{"formula": "Ru₄IrNiAl₄(110) surface", "sg": "P4mm, No. 99", "case": "8.3 Å film", "xc": "MS-PBEl", "remark": "doubtful: it includes the strain energy of another functional's geometry", "E_surf [J m-2]": 2.38}
{"formula": "In₂GaAlAs₄", "sg": "P3m1, No. 156", "case": "Cd at the In position (site 1 of 2), 1 in 8", "xc": "r2SCAN meta-GGA", "theoretical largest Eg near the Fermi energy [eV]": 0.293, "theoretical HOMO-LUMO gap [eV]": 0.000}
{"formula": "Co₃PdNi₂", "sg": "P6̄m2, No. 187", "case": "neutral Co vacancy (next to 6 Co, 3 Ni and 3 Pd), 54-atom cell, from the pure elements", "xc": "r2SCAN+rVV10", "remark": "doubtful: it includes the strain energy of another functional's geometry", "formation energy E_f [eV]": 1.73}
{"formula": "Sr₄Rh₂Au₂CN", "sg": "I4/mmm, No. 139", "xc": "PET-OMat-S (machine-learned potential)", "GH [GPa]": 31.46, "Young's modulus (Voigt–Reuss–Hill average) [GPa]": 81.04, "maximum phonon frequency at Γ (simulation cell) [1/cm]": 814.8, "E_mix (ref. Sr₂RhAuN and Sr₂RhAuC, both P4/mmm) [meV atom⁻¹]": -24.50, "Voigt-Reuss-Hill Poisson ratio ν_VRH": 0.288, "longitudinal sound speed in the polycrystalline material [km s⁻¹]": 3.859}
{"formula": "V4Al5", "sg": "I4/mmm", "case": "Nb substituting for V, 1 in 12", "xc": "PET-OMat-S (machine-learned potential)", "energy of substitution [eV]": -0.12}
{"formula": "La₃AuGa₃Ge₂", "sg": "P6̄2m, No. 189", "xc": "HISS", "near-Fermi-level density of states (DOS, window half-width ≈ 0.2 eV) [states/eV per atom]": 0.393}
{"formula": "LaAlSi₂", "sg": "P3̄m1, No. 164", "xc": "HSE06 hybrid DFT", "near-Fermi-level density of states (DOS, window half-width ≈ 0.2 eV) [states/eV per atom]": 0.246}
{"formula": "NaBC", "sg": "P6̄m2, No. 187", "case": "Ge at the B position, 1 in 12", "xc": "HSE06 hybrid DFT", "remark": "doubtful", "total spin magnetic moment of the cell [Bohr magnetons]": 0.000, "maximum local spin moment [Bohr magnetons]": 0.000}
{"formula": "Sr₂Pt₄Ga₃Bi", "sg": "C222, No. 21", "case": "neutral Sr vacancy, 30-atom cell", "xc": "r2SCAN+SOC", "near-Fermi-level density of states (DOS, window half-width ≈ 0.4 eV) [states/eV per atom]": 0.435}
{"formula": "Ga₂Al₂As₃Bi", "sg": "Cm, No. 8", "xc": "PET-MAD-S 1.6 (machine-learned potential)", "mean atomic volume [Å3/atom]": 25.0}
{"formula": "La2FeCoO6", "sg": "R-3", "case": "Pb substituting for Co, 1 in 4", "xc": "r2SCAN+rVV10", "total spin magnetic moment of the cell [Bohr magnetons]": 27, "maximum local spin moment [Bohr magnetons]": 3.909}
{"formula": "Al5InGa6O18", "sg": "P1", "xc": "DFT (PBEsol)", "mean atomic volume [Å3/atom]": 13.3}
{"formula": "Sc₅IrIn₄", "sg": "P4/mmm, No. 123", "xc": "HSE06 hybrid DFT", "remark": "doubtful: it includes the strain energy of another functional's geometry", "formation energy [eV/atom]": -0.67}
{"formula": "NbRh", "sg": "Pmma", "case": "(110) surface, 6.5 Å film", "xc": "DFT (PBEsol)", "near-Fermi-level density of states (DOS, window half-width ≈ 0.2 eV) [states/eV per atom]": 1.045}
{"formula": "Ti2TaRu6Al3", "sg": "P-3m1", "case": "(10-10) surface, 3.7 Å film", "xc": "r2SCAN+SOC", "work function Φ [eV]": 4.28}
{"formula": "PdCuAl₂", "sg": "Fm3̄m, No. 225", "case": "Au at the Pd position, 1 in 8", "xc": "r2SCAN meta-GGA", "energy of substitution [eV]": 1.38}
{"formula": "MgCd₄Te₅", "sg": "R3m, No. 160", "xc": "PBEsol+D3", "remark": "doubtful: it includes the strain energy of another functional's geometry", "formation energy [eV/atom]": -0.36}
{"formula": "Rh₂In₅", "sg": "C2/m, No. 12", "xc": "HSE06 hybrid DFT", "theoretical energy band gap [eV]": 0.00}
{"formula": "Zr3InN", "sg": "Cmcm", "case": "neutral Zr vacancy (15-fold site), 30-atom cell", "xc": "optB88-vdW", "near-Fermi-level density of states (DOS, window half-width ≈ 0.4 eV) [states/eV per atom]": 0.677}
{"formula": "MgVRu₂(110) surface", "sg": "P4/mmm, No. 123", "case": "6.3 Å film", "xc": "r2SCAN meta-GGA", "remark": "doubtful", "near-Fermi-level density of states (DOS, window half-width ≈ 0.2 eV) [states/eV per atom]": 0.922}
{"formula": "Ga₂Al₂As₃Sb", "sg": "Cmm2, No. 35", "case": "Ge at the As position (site 1 of 2), 1 in 12", "xc": "r2SCAN meta-GGA", "theoretical largest Eg near the Fermi energy [eV]": 0.722, "theoretical HOMO-LUMO gap [eV]": 0.000}
{"formula": "FeIrCo₄(110) surface", "sg": "Pmmm, No. 47", "case": "8.2 Å film", "xc": "r2SCAN meta-GGA", "remark": "not the ground state; doubtful: it includes the strain energy of another functional's geometry", "E_surf [J m-2]": 2.14}
{"formula": "Sc₃AgZn₈", "sg": "P3m1, No. 156", "xc": "PET-OMat-S (machine-learned potential)", "formation energy [eV/atom]": -0.30}
{"formula": "Ba2LaTi2O7", "sg": "I4/mmm", "case": "neutral O vacancy (site 2 of 3), 24-atom cell", "xc": "r2SCAN meta-GGA", "near-Fermi-level density of states (DOS, window half-width ≈ 0.4 eV) [states/eV per atom]": 0.314}
{"formula": "hexagonal BiPO4", "sg": "P3121", "xc": "r2SCANh", "theoretical largest Eg near the Fermi energy [eV]": 5.720, "theoretical HOMO-LUMO gap [eV]": 5.720, "experiment": "BiPO4 (phase not stated): band gap = 3.85 eV"}
{"formula": "MoAl₄", "sg": "I4/m, No. 87", "xc": "r2SCAN meta-GGA", "mean atomic volume [Å3/atom]": 15.1}
{"formula": "Fe₂Mn", "sg": "P3̄m1, No. 164", "xc": "DFT (PBEsol)", "remark": "doubtful", "near-Fermi-level density of states (DOS, window half-width ≈ 0.4 eV) [states/eV per atom]": 1.255, "spin polarisation near the Fermi level [%]": 38.44}
{"formula": "Nb₂MoCo(110) surface", "sg": "Fm3̄m, No. 225", "case": "8.8 Å film", "xc": "r2SCAN meta-GGA", "net magnetization [Bohr magnetons per atom]": 0.30}
{"formula": "RuPtNiAl₃", "sg": "P4mm, No. 99", "xc": "HSE06 hybrid DFT", "near-Fermi-level density of states (DOS, window half-width ≈ 0.4 eV) [states/eV per atom]": 0.210}
{"formula": "Sc4GeSe3", "sg": "I4/mmm", "case": "neutral Sc interstitial, 32-atom cell, from the pure elements", "xc": "DFT (PBEsol)", "formation energy E_f [eV]": 4.24}
{"formula": "CoFCl", "sg": "P2₁/m, No. 11", "case": "2D sheet, 2 layers", "xc": "sX-LDA", "net magnetization [Bohr magnetons per atom]": 1.00}
{"formula": "CaMg₂Au₂", "sg": "I4/mmm, No. 139", "case": "Cd at the Mg position, 1 in 10", "xc": "r2SCAN meta-GGA", "unit cell dimension a [Å]": 4.234, "cell parameter along the c axis [Å]": 12.43, "average distance from the dopant site to its 8 nearest neighbors [Å]": 2.887, "change in average atomic volume [%]": 0.220}